DFT results

bare Co(0001), surface Co atom (bonded to 9 Co, and to 2 C of the adsorbate; 0.1 Å above the adsorbate-free surface's top heavy atom) beside intact adsorbed CoCp2, coverage 1.19 per nm² by PBEsol ΔSCF on r2SCAN+rVV10 geometries (remark: its lab check passed, but had no case like this; partly dissociated, with a bond stretched by over 18%; its calibration, in a metal, may not carry over; at best metastable, as a reacted form is lower; about the mean of a spin-split line) → core-level Co 2p3/2 binding energy (from the Fermi level, calibrated to one measured line) 778.15 eV